DFT results

r2SCAN+D4 run on RbMgCl₃ (rubidium magnesium chloride) [Pm-3m], biaxially strained by +0.5% in the (110) plane finished: lowest ω_opt(Γ) (< 0 if imaginary) = 72.88 cm^-1, average ε_∞ = 2.712, long-wavelength refractive index n_∞ averaged over polarisation directions = 1.647
r²SCAN run on Ga₇P₂AsSb₄ [R3m] finished: lowest ω_opt(Γ) (< 0 if imaginary) = 31.01 cm^-1, mean κ_lat (T = 300 K) = 18.25 W/m·K, lattice contribution to the thermal conductivity normal to the c axis at room temperature = 19.61 W/m·K, average lattice thermal conductivity of the isotopically pure crystal at room temperature = 18.63 W/m·K
MACE-MPA-0+D3(BJ) (machine-learned potential) run on ordered In₀.₂₅Ga₀.₇₅P₀.₇₅As₀.₂₅ [Amm2], uniaxial strain ∥ [001]: +1%, transverse dimensions constant finished: lowest ω_opt(Γ) (< 0 if imaginary) = 63.12 cm^-1
GGA-PBEsol run on Na₂AgAsTe₄ [I-4] (remark: doubtful: two programs disagree under PBEsol) finished: lowest ω_opt(Γ) (< 0 if imaginary) = -29.98 cm^-1